Ag2AuTe5 (silver gold telluride) (#12) was studied in r2SCAN+rVV10, where its DOS at EF with SOC equals 0.28 per eV per atom.